{"compound": "Ti4MoBi (110)", "space_group": "C2/m, No. 12", "system": "thickness t = 12.9 Å", "method": "HSEsol", "work function [eV]": 3.95}
{"compound": "La3AlO (100)", "space_group": "Cmcm, No. 63", "system": "thickness t = 7.6 Å", "method": "PBEsol", "work function [eV]": 2.19}
{"compound": "V4Cr3", "space_group": "Cm", "system": "(010) surface, 5.8 Å film", "method": "PBEsol", "work function [eV]": 4.15}
{"compound": "Ta3Mo5 (100)", "space_group": "I4mm, No. 107", "system": "thickness t = 6.7 Å", "method": "HSE06", "work function [eV]": 4.72}